Calculated properties

Within MS-B86bl, a neutral Pt-on-Se antisite (site 4 of 6) in Hf4PtSe6Te4 (P3m1) (45-atom cell) is found to have a density of states within about 0.4 eV of the Fermi level of 0.185 states/eV per atom.
Zr2Ag3 (I4/mmm, no. 139) was studied in BLYP, where its density of states within about 0.4 eV of the Fermi level equals 0.491 states/eV per atom.